Computed values

Task: estimate the SOGGA result for the (110) facet of tetragonal zinc germanium nitride (I-42d) (4.8 Å film).
Answer: electron affinity 4.27 eV

Q: What does HSEsol give for the (001) surface of Sr2SnS3 (C2/c) (4.0 Å film)?
A: The electron affinity is 2.64 eV.

Q: What does N12 give for the (101) facet of tetragonal CaCoF4 (I41/a) (9.4 Å film)?
A: The electron affinity is 3.84 eV.

Q: What does r²SCAN give for the (100) facet of tetragonal KLi2SbSe4 (I-42m) (3.5 Å film)?
A: The electron affinity is 3.77 eV.

Task: estimate the r²SCAN+D3(BJ) result for the (11-20) facet of rhombohedral In3GaAsSb3 (R3m) (8.9 Å film).
Answer: electron affinity 3.85 eV

Q: What does HISS give for the (010) facet of monoclinic Ga2Al2NP3 (Cm) (9.1 Å film)?
A: The electron affinity is 4.06 eV.

Q: What does HLE16 give for the (001) surface of ScWN3 (P21/m) (15.0 Å film)?
A: The electron affinity is 5.24 eV.

Task: estimate the r²SCAN+D3(BJ) result for the (110) facet of tetragonal MgHgTe2 (I-42d) (9.1 Å film).
Answer: electron affinity 3.75 eV

Q: What does DFT-LDA give for the (11-20) surface of HgZn3S4 (P3m1) (9.6 Å film)?
A: The electron affinity is 4.37 eV.

Task: estimate the r²SCAN result for the (010) facet of monoclinic Pb3SeTe2 (C2/c) (13.4 Å film).
Answer: electron affinity 3.69 eV

Task: estimate the GGA-PBEsol result for the (010) facet of monoclinic lead(II) sulfide (P21/m) (4.0 Å film).
Answer: electron affinity 3.17 eV
In the lab, PbS (Fm-3m) shows an electron affinity of 4.6 eV (300 K).

Q: What does r²SCAN+SOC give for the (10-10) facet of beta-strontium cyanamide (R-3m) (3.4 Å film)?
A: The electron affinity is 2.18 eV.

Q: What does HSE03 give for a sheet of Hf2ZrSnS8 (Pm) (1 layer)?
A: The electron affinity is 5.49 eV.

Q: What does HLE17 give for the (10-10) surface of In2AlAs3 (P63mc) (3.6 Å film)?
A: The electron affinity is 4.36 eV.

Task: estimate the r²SCAN result for the (100) surface of GdZnAsO (P4/nmm) (5.9 Å film).
Answer: electron affinity 3.02 eV

Q: What does r²SCAN+D3(BJ) give for a 2D sheet of monoclinic CuTeSeCl (P21/c) (1 layer)?
A: The electron affinity is 4.26 eV.

Q: What does HSE give for the (110) facet of tetragonal Cs3Au2Br (P4/mmm) (8.9 Å film)?
A: The electron affinity is 1.82 eV.

Q: What does HISS give for the (100) facet of tetragonal nickel antimonate (P42/mnm) (9.3 Å film)?
A: The electron affinity is 5.97 eV.

Task: estimate the GGA-PBEsol result for a 2D sheet of silicon disulfide.
Answer: electron affinity 5.10 eV

Q: What does TM give for the (11-20) surface of Ba4N2HBr (R-3m) (6.0 Å film)?
A: The electron affinity is 1.61 eV.

Task: estimate the r²SCAN+D3(BJ) result for a 2D sheet of monoclinic Ti2Pt3S5Se5 (Cm) (2 layers) (remark: doubtful).
Answer: electron affinity 5.63 eV

Q: What does r²SCAN give for the (001) facet of triclinic KHSe3 (P-1) (18.9 Å film)?
A: The electron affinity is 3.86 eV.

Q: What does TM give for the (010) facet of orthorhombic Cd2HgSeTe2 (Cmc21) (7.8 Å film)?
A: The electron affinity is 4.07 eV.

Q: What does GGA-PBEsol give for the (11-20) facet of rhombohedral NaRhSe2 (R-3m) (7.6 Å film)?
A: The electron affinity is 4.20 eV.